With ωB97X-D3(BJ), we obtain for the gas-phase protolysis SiHCl2OH + H2O → SiCl2(OH)2 + H2 a Si-O distance (new bond in the first product) of 1.62 Å, a Si-O Mayer bond order (new bond in the first product) of 1.32, a Hirshfeld charge on the Si in the first product of 0.47 e, a H-H distance (new bond in the second product) of 0.76 Å and a H-H Mayer bond order (new bond in the second product) of 1.00.
With ωB97M-V/SMD//B3LYP-D4, we obtain for the aqueous cleavage of the Si-O bond of Si(OH)2-O in the ring Si(OH)2O(SiH2O)3 (a cluster model of SiO2) by HF2⁻ with NH4⁺ (3 further explicit waters, etchant at 1 mol/L, its parts already together, associative path) (remark: this method missed its lab check; the change with temperature is unreliable) a Gibbs energy barrier at 80 °C (largest rise from the reactants or any minimum reached first) of 55.5 kJ/mol and a log10 of the Eyring rate per bond in s⁻¹ (80 °C, 1 mol/L of preassociated etchant) of 4.7.
With HSE06 hybrid DFT, we obtain for Sc on the Zr site next to C on the O site in monoclinic zirconia (space group P21/c, monoclinic) (in its lowest form at each charge) (remark: the pair may not be bound; the supercell may bias an open shell's anisotropy; its two charges lie on unlike sites or axes; not checked against measurements) a transition level above the valence band top at a hydrostatic volume change of -1.5% (+1/-3) of 3.391 eV, a transition level above the valence band top at a hydrostatic volume change of +1.5% (+1/-3) of 3.333 eV, a transition level above the valence band top at -2% biaxial strain in the (001) plane (+1/-3) of 3.505 eV, a transition level above the valence band top at +2% biaxial strain in the (001) plane (+1/-3) of 3.278 eV, a transition level above the valence band top at -1% strain under uniaxial stress along [100] (+1/-3) of 3.391 eV and a transition level above the valence band top at +1% strain under uniaxial stress along [100] (+1/-3) of 3.322 eV.
With rev-vdW-DF2, we obtain for dissociation of adsorbed Si3H8 into SiH3SiHSiH3* and H* on Si-terminated NiSi2(111) bearing 1.7 PF3 per nm² (1.15 nm² cell) (remark: this method missed its lab check on clean surfaces' barriers; it binds differently on the clean surface) an energy of the transition state less that on the clean surface, both relative to the gas of 0.03 eV.